Calculated properties

SrAuGa in Imm2 / r2SCAN / crystallographic density Dx 8.21 g/cm^3 / formation energy with respect to competing phases -19 meV/atom / atomization energy per atom 3.41 eV atom⁻¹ / total density of states (TDOS) at EF 0.49 per eV per atom
Pa3Al in I4/mmm / r2SCAN / crystallographic density Dx 13.14 g/cm^3 / formation energy with respect to competing phases 32 meV/atom / atomization energy per atom 5.81 eV atom⁻¹ / total density of states (TDOS) at EF 1.59 per eV per atom
delta3-molybdenum mononitride / r2SCAN / crystallographic density Dx 9.09 g/cm^3 / atomization energy per atom 5.72 eV atom⁻¹ / total density of states (TDOS) at EF 0.34 per eV per atom; vs experiment: MoN (hexagonal): density = 9.18 g/cm³ (theoretical (full) density)
Ti5Si3 (pentatitanium trisilicide) in P63/mcm / r2SCAN / crystallographic density Dx 4.38 g/cm^3 / formation energy with respect to competing phases -38 meV/atom / atomization energy per atom 5.47 eV atom⁻¹ / total density of states (TDOS) at EF 0.49 per eV per atom; vs experiment: density = 4.32 g/cm³ (pycnometry)
Ba3Sn2S7 in P21/c / r2SCAN+rVV10 / crystallographic density Dx 4.20 g/cm^3 / formation energy with respect to competing phases 9 meV/atom / atomization energy per atom 4.49 eV atom⁻¹; vs experiment: density = 4.21 g/cm³ (monoclinic, X-ray diffraction)
Y2ZrN3 in P-3m1 / r2SCAN / crystallographic density Dx 6.33 g/cm^3 / formation energy with respect to competing phases 6 meV/atom / atomization energy per atom 6.69 eV atom⁻¹ / total density of states (TDOS) at EF 0.18 per eV per atom
MnNi5 in Cmmm / r2SCAN / crystallographic density Dx 8.80 g/cm^3 / formation energy with respect to competing phases 7 meV/atom / atomization energy per atom 4.54 eV atom⁻¹ / total density of states (TDOS) at EF 0.63 per eV per atom
Er3AlC in Pm-3m / r2SCAN / crystallographic density Dx 8.08 g/cm^3 / formation energy with respect to competing phases -91 meV/atom / total density of states (TDOS) at EF 0.09 per eV per atom
TlIn2GaSe4 in I222 / r2SCAN / crystallographic density Dx 6.18 g/cm^3 / formation energy with respect to competing phases 63 meV/atom / atomization energy per atom 3.10 eV atom⁻¹
Fe5SiB2 in I4/mcm / r2SCAN / crystallographic density Dx 6.92 g/cm^3 / formation energy with respect to competing phases -3 meV/atom / atomization energy per atom 5.31 eV atom⁻¹ / total density of states (TDOS) at EF 0.52 per eV per atom
RbTaO3 in Pm-3m / r2SCAN / crystallographic density Dx 7.96 g/cm^3 / formation energy with respect to competing phases 24 meV/atom / atomization energy per atom 6.28 eV atom⁻¹
SrMnO3 in Pm-3m / r2SCAN / crystallographic density Dx 5.81 g/cm^3 / formation energy with respect to competing phases 38 meV/atom / atomization energy per atom 5.30 eV atom⁻¹